First-principles data

At the rSCAN level, CaCu in R-3m, No. 166 (remark: doubtful) shows a mean carrier speed at the Fermi energy of 5.356 10⁵ m/s.

At the PBEsol level, CsNa2Bi in R-3m, No. 166 shows a bulk modulus B0 of 9 GPa.

According to DD-RSH-CAM+SOC, Ba2Ag5AsSe5S in Cm has a calculated direct band gap of 1.252 eV.

At the r2SCAN level, Zr2TiVAs2 in Immm shows a DOS within ~0.4 eV of EF of 0.470 states/eV per atom and an ω_max(Γ) of the simulation cell of 322.5 cm^-1.